First-principles data

We ran r²SCAN on monoclinic La8Mg2Y [#12] (remark: metallic, and in good metals electrons carry most of the heat) and found that its bulk over shear modulus is 2.04, its longitudinal sound speed is 2.89 km/s, its transverse sound speed is 1.57 km/s, its mean sound speed is 1.76 km/s, its Debye temperature is 159 K and its minimum lattice thermal conductivity is 0.31 W/(m K).
We ran r²SCAN on cubic Ge4Ir4Sr3 [#217] (remark: metallic, and in good metals electrons carry most of the heat) and found that its bulk over shear modulus is 2.47, its longitudinal sound speed is 4.42 km/s, its transverse sound speed is 2.27 km/s, its mean sound speed is 2.54 km/s, its Debye temperature is 275 K and its minimum lattice thermal conductivity is 0.66 W/(m K).
When tetragonal BaGaPt2Zn [#119] is calculated with r²SCAN (remark: metallic, and in good metals electrons carry most of the heat), the bulk over shear modulus is 3.85, the longitudinal sound speed is 3.39 km/s, the transverse sound speed is 1.49 km/s, the mean sound speed is 1.68 km/s, the Debye temperature is 181 K and the minimum lattice thermal conductivity is 0.46 W/(m K).
When rhombohedral CrMgO12P3Ti [#161] is calculated with r2SCAN+U, the bulk over shear modulus is 2.01, the longitudinal sound speed is 8.63 km/s, the transverse sound speed is 4.72 km/s, the mean sound speed is 5.26 km/s, the Debye temperature is 686 K and the minimum lattice thermal conductivity is 1.9 W/(m K).
When monoclinic MnZn13 [#12] is calculated with r²SCAN (remark: metallic, and in good metals electrons carry most of the heat), the bulk over shear modulus is 2.54, the longitudinal sound speed is 4.15 km/s, the transverse sound speed is 2.11 km/s, the mean sound speed is 2.36 km/s, the Debye temperature is 289 K and the minimum lattice thermal conductivity is 0.79 W/(m K).
We ran r2SCAN+rVV10 on monoclinic HfSe4V [#12] (remark: metallic, and in good metals electrons carry most of the heat) and found that its bulk over shear modulus is 1.68, its longitudinal sound speed is 3.12 km/s, its transverse sound speed is 1.80 km/s, its mean sound speed is 2.00 km/s, its Debye temperature is 210 K and its minimum lattice thermal conductivity is 0.46 W/(m K).
When calcite-type cadmium carbonate is calculated with r²SCAN, the bulk over shear modulus is 2.96, the longitudinal sound speed is 5.57 km/s, the transverse sound speed is 2.69 km/s, the mean sound speed is 3.02 km/s, the Debye temperature is 398 K and the minimum lattice thermal conductivity is 1.2 W/(m K).
We ran r²SCAN on Sr3PdAl3Si2 [P-62m] (remark: metallic, and in good metals electrons carry most of the heat) and found that its bulk over shear modulus is 1.58, its longitudinal sound speed is 5.21 km/s, its transverse sound speed is 3.05 km/s, its mean sound speed is 3.38 km/s, its Debye temperature is 356 K and its minimum lattice thermal conductivity is 0.79 W/(m K).
We ran r²SCAN on tetragonal Al5MnY [#123] (remark: metallic, and in good metals electrons carry most of the heat) and found that its bulk over shear modulus is 1.25, its longitudinal sound speed is 6.74 km/s, its transverse sound speed is 4.19 km/s, its mean sound speed is 4.62 km/s, its Debye temperature is 523 K and its minimum lattice thermal conductivity is 1.2 W/(m K).
We ran r²SCAN on monoclinic Ba6In2Rh [#14] (remark: metallic, and in good metals electrons carry most of the heat) and found that its bulk over shear modulus is 2.00, its longitudinal sound speed is 2.28 km/s, its transverse sound speed is 1.25 km/s, its mean sound speed is 1.39 km/s, its Debye temperature is 115 K and its minimum lattice thermal conductivity is 0.21 W/(m K).
We ran r²SCAN on NpGa4 [Imma] (remark: metallic, and in good metals electrons carry most of the heat) and found that its bulk over shear modulus is 1.57, its longitudinal sound speed is 3.99 km/s, its transverse sound speed is 2.34 km/s, its mean sound speed is 2.60 km/s, its Debye temperature is 290 K and its minimum lattice thermal conductivity is 0.68 W/(m K).
We ran r2SCAN+rVV10 on Tl2TeO3 [P21/c] and found that its bulk over shear modulus is 1.93, its longitudinal sound speed is 2.31 km/s, its transverse sound speed is 1.28 km/s, its mean sound speed is 1.43 km/s, its Debye temperature is 157 K and its minimum lattice thermal conductivity is 0.37 W/(m K).